First-principles data

According to r²SCAN, Ti4Ir7Ge6 (space group Im-3m) (remark: metallic, and in good metals electrons carry most of the heat) has a B/G ratio of 2.29, a v_l of 5.24 km s⁻¹, a shear wave velocity of 2.75 km s⁻¹, a mean acoustic wave velocity of 3.07 km s⁻¹, a Debye temperature T_D of 370 K and a glass limit of κ_lat of 0.97 W/(m·K). At the r²SCAN level, ZnCuTi₄ (space group P4/mmm) shows a K_0 of 128 GPa.